DFT results

When Ir3Cu2 (R-3m, No. 166) is calculated with DFT (PBEsol), the DOS near EF (about ±0.4 eV) is 0.880 states/eV per atom.

When the Cd(Ag) defect (site 3 of 3) in Ag2Cu (C2/m, No. 12) (1 in 24) is calculated with HSE06 hybrid DFT, the DOS near EF (about ±0.4 eV) is 0.235 states/eV per atom.

When the In(Bi) defect (11-fold site) in a sheet of CuBi (1 in 16) is calculated with optB88-vdW, the DOS near EF (about ±0.4 eV) is 0.333 states/eV per atom.

We ran DFT (PBEsol) on MoB (C2/c, No. 15) and found that its DOS near EF (about ±0.4 eV) is 0.429 states/eV per atom.